Simulation summary

Crystal, Space group, System, Method, Surface energy [J m-2]
Ba4Sr4Ca5, I4/m, "(101) surface, 11.0 Å film", PET-OMat-S (machine-learned potential), 0.36